{"compound": "PaInO4", "space_group": "No. 141", "method": "DFT-r2SCAN", "formation energy from the elements [eV atom⁻¹]": -2.96}
{"compound": "Fe2PbO4", "space_group": "No. 146", "method": "r²SCAN+U", "formation energy from the elements [eV atom⁻¹]": -1.51}
{"compound": "FeMnRbS3", "space_group": "No. 40", "method": "DFT-r2SCAN", "net magnetization [μB/atom]": 0.00}
{"compound": "NbGeSb", "space_group": "P4/nmm", "method": "DFT-PBE", "mass density [g/cm3]": 8.20, "formation energy with respect to competing phases [meV/atom]": -24, "cohesive energy [eV atom⁻¹]": 4.80, "density of states at the Fermi level [per eV per atom]": 0.30}